Formula & Functional & Remark & Reaction energy (each species adsorbed separately) [eV] \\
\hline
loss of one F atom from adsorbed AlHF$_2$ to the Ir(111) surface, leaving AlHF* and F* & r²SCAN+rVV10//rev-vdW-DF2 & this method puts whole depositions too far uphill; a bond is so stretched that an adsorbate may be little more than its pieces & 1.15 \\